crystal, case, method, remark, first-neighbor distance from a substitutional site to the film's host atoms [Å]
Nb2As3P, "(010) thin film, approximately 8 Å thick, indexed in the ordered unit cell, with Si on the outermost As sites", PBEsol, "doubtful: the cells may differ in a second way, such as a distortion that only some of them made, so their differences needn't come from the stated change", 2.541
SnHf, "(11-20) thin film, approximately 8 Å thick, with Rh on the outermost Hf sites", PBEsol, doubtful, 2.478
FeNi, "(101) thin film, approximately 10 Å thick, with Mn on the outermost Fe sites", PBEsol, doubtful: the result may have an error that comes from the set-up or the analysis, 2.482